Simulation summary

Formula	Symmetry	Case	Method	Remark	Result
A15 triniobium aluminide	-	+1% (110) biaxial strain	revPBE	-	density of states within about 0.2 eV of the Fermi energy 1.401 states/eV per atom
PdAuAgBi	R-3m	at 10 GPa	DFT-LDA	-	density of states within about 0.2 eV of the Fermi energy 0.278 states/eV per atom
Sr2FeBiO6	P4/mmm	-	LDA+U	-	density of states within about 0.2 eV of the Fermi energy 0.087 states/eV per atom; spin polarisation near the Fermi level 40.67 %; largest single-site spin moment (m_max) 4.053 μ_B
HfN (hafnium nitride)	P6_3/mmc	-0.8% [0001] uniaxial strain	GGA-PBEsol	-	density of states within about 0.2 eV of the Fermi energy 0.256 states/eV per atom
TiSe (titanium monoselenide)	P6_3/mmc	-	DFT-LDA	-	density of states within about 0.2 eV of the Fermi energy 0.590 states/eV per atom
Ti2VMoN4	Cm	(010) biaxial strain, ε_∥ = +3.6%, ε_⊥ = 0	GGA-PBE	-	density of states within about 0.2 eV of the Fermi energy 0.470 states/eV per atom; strain energy per atom 41.41 meV per atom; average of the two in-plane principal stresses (tension taken as positive) 17.38 GPa
GaSbSe3	-	freestanding sheet, biaxial in-plane strain ε = +1%	GGA-PBE	doubtful	density of states within about 0.2 eV of the Fermi energy 0.247 states/eV per atom
PdCoOS	R3m	-1% (11-20) biaxial strain	GGA-PBE	doubtful	density of states within about 0.2 eV of the Fermi energy 0.354 states/eV per atom